Calculated properties

Crystal & Space group & Functional & Remark & Result \\
\hline
In0.0625Al0.4375Ga0.5N/In0.0625Ga0.9375N heterojunction, strained to GaN (0001) & - & HSE06+SOC & - & ΔE_c (second layer relative to the first layer) -0.490 eV; calculated band gap E_g of the first layer 3.83 eV; calculated band gap E_g of the second layer 2.96 eV \\
CuGaO2(01-12) with a PdSe2(001) overlayer & - & r²SCAN+rVV10 & - & work of interfacial separation 0.579 J/m^2; minimum distance across the interface d_min 2.70 Å; interfacial dipole -0.0290 eV \\
Ge(001) covered by Ag & - & r²SCAN & - & interface energy per unit area 0.859 J/m^2 \\
cubic C(100) with a Rh(100) overlayer & - & r²SCAN+rVV10 & - & minimum distance across the interface d_min 1.85 Å \\
vertical MoSeS/PtSSe heterostructure of monolayers & - & r²SCAN+rVV10 with HSE06 band edges & this method failed a lab check: barrier for holes & ΔE_v (bottom layer relative to the top layer) 0.252 eV \\
AlGaN2(010) [wurtzite (10-10)] with a ZrN(100) overlayer & - & r²SCAN+rVV10 & this method failed a lab check: work of separation & work of interfacial separation 1.85 J/m^2 \\
Mo(110) on SiO2(0001) (quartz structure) & - & r²SCAN+rVV10 & - & interlayer distance at the interface 3.07 Å \\
GaN/Al0.375Ga0.625N heterojunction, strained to GaN (0001) & - & HSE06+SOC & - & ΔE_c (second layer relative to the first layer) 0.416 eV; calculated band gap E_g of the first layer 3.22 eV; calculated band gap E_g of the second layer 3.88 eV \\
cubic ZnS(100) with a Cu(100) overlayer & - & r²SCAN+rVV10 & this method failed a lab check: work of separation & work of interfacial separation 1.59 J/m^2 \\
P63/mmc Zn(0001) on I4/mcm KN3(100) & - & r²SCAN+rVV10 with HSE06 band edges & this method failed a lab check: a barrier's change between two metals on one substrate & n-type Schottky barrier 2.58 eV; p-type Schottky barrier 2.94 eV \\
SiO2(001) (P4_12_12) on top of rhombohedral Al2O3(01-12) & - & r²SCAN+rVV10 with HSE06 band edges & - & ΔE_v (film relative to the substrate) -0.426 eV; ΔE_c (film relative to the substrate) -1.07 eV \\
BaSnSi3O9 & P-6c2 & r²SCAN & - & ΔH_f -2.89 eV atom⁻¹ \\
Fdd2 TiP2S6(110) on P42/mnm TiO2(110) & - & r²SCAN+rVV10 with HSE06 band edges & - & ΔE_v (film relative to the substrate) 1.18 eV; ΔE_c (film relative to the substrate) 0.131 eV \\
Pd(111) on La2SiO5(−101) (X1 oxyorthosilicate structure) & - & r²SCAN+rVV10 & - & interlayer distance at the interface 1.97 Å \\
TiO2(101) (P4_2/mnm) with a KAgO(110) overlayer & - & r²SCAN+rVV10 & - & work of interfacial separation 0.964 J/m^2; minimum distance across the interface d_min 1.92 Å; interfacial dipole -3.74 eV \\
SrBiO3(10-1) on top of AlInAs2(112) [zincblende (110)], lattice match 4 & - & r²SCAN+rVV10 with HSE06 band edges & - & ΔE_v (film relative to the substrate) -0.736 eV; ΔE_c (film relative to the substrate) -1.04 eV \\
Fm-3m Au(110) on Cmc21 BaMgF4(010) & - & r²SCAN+rVV10 & - & minimum distance across the interface d_min 2.52 Å; interfacial dipole 0.749 eV \\
YBO3(100) with an AuZn(110) overlayer & - & r²SCAN+rVV10 & - & minimum distance across the interface d_min 2.02 Å; interfacial dipole 1.71 eV \\
SiC2N4(110) on top of SiGe(110) & - & r²SCAN+rVV10 with HSE06 band edges & - & ΔE_v (film relative to the substrate) -2.47 eV; ΔE_c (film relative to the substrate) 2.09 eV \\
Si0.71875Ge0.28125/Ge on Si0.25Ge0.75(001) & - & HSE06+SOC & - & ΔE_c (second layer relative to the first layer) 0.498 eV; ΔE_v (first layer relative to the second layer) -0.520 eV; calculated band gap E_g of the first layer 0.725 eV; calculated band gap E_g of the second layer 0.704 eV \\
In0.0625Ga0.9375As/In0.0625Ga0.9375As0.75Sb0.25 heterojunction, strained to GaAs (001) & - & HSE06+SOC & - & ΔE_c (second layer relative to the first layer) 0.0525 eV; ΔE_v (first layer relative to the second layer) -0.382 eV; calculated band gap E_g of the first layer 1.19 eV; calculated band gap E_g of the second layer 0.862 eV \\
Cu2CdSnTe4(101) with a Bi4Se3(0001) overlayer & - & r²SCAN+rVV10 & this method failed a lab check: work of separation & work of interfacial separation 0.426 J/m^2 \\
I41md NbAs(101) on F-43m ScNiSb(110) & - & r²SCAN+rVV10 & - & minimum distance across the interface d_min 2.28 Å; interfacial dipole 0.473 eV \\
MoSe2(0001) with a CrCl3(0001) overlayer & - & r²SCAN+rVV10 & - & work of interfacial separation 0.302 J/m^2; minimum distance across the interface d_min 3.69 Å; interfacial dipole -0.0609 eV \\
La2Zr2O7(110) on top of HoNiSb(110) & - & r²SCAN+rVV10 with HSE06 band edges & 4f levels left out & ΔE_v (film relative to the substrate) -4.41 eV; ΔE_c (film relative to the substrate) 0.718 eV \\
NiSi2(110) with a ScS(100) overlayer & - & r²SCAN+rVV10 & - & work of interfacial separation 1.63 J/m^2; minimum distance across the interface d_min 2.75 Å; contact potential V_c -1.93 eV \\
KCl(100) on top of RbH(100) & - & r²SCAN+rVV10 with HSE06 band edges & - & ΔE_v (film relative to the substrate) -3.13 eV; ΔE_c (film relative to the substrate) -0.435 eV \\
P21/m ZrSe3(001) on P63mc AlN(11-20) & - & r²SCAN+rVV10 with HSE06 band edges & - & ΔE_v (film relative to the substrate) 0.546 eV; ΔE_c (film relative to the substrate) -4.15 eV \\
R-3c ScBO3(10-11) on R-3c Al2O3(01-12) & - & r²SCAN+rVV10 with HSE06 band edges & - & ΔE_v (film relative to the substrate) 0.279 eV; ΔE_c (film relative to the substrate) -1.60 eV \\
In0.1875Ga0.8125As/Al0.625Ga0.375As0.875P0.125 heterojunction, strained to GaAs (001) & - & HSE06+SOC & - & ΔE_c (second layer relative to the first layer) 0.437 eV; ΔE_v (first layer relative to the second layer) 0.477 eV; calculated band gap E_g of the first layer 1.03 eV; calculated band gap E_g of the second layer 1.95 eV \\
Fm-3m ZrO2(111) on Cmce LaOS(110) & - & r²SCAN+rVV10 & - & work of interfacial separation 0.821 J/m^2; minimum distance across the interface d_min 2.62 Å; interfacial dipole 0.996 eV \\
single-layer SnSe2 on an Au(110) electrode & - & r²SCAN+rVV10 & - & work of separation without relaxation 0.989 J/m^2; equilibrium interlayer distance d_eq 2.28 Å; contact work function 5.05 eV; sheet-induced vacuum level shift 0.0108 eV \\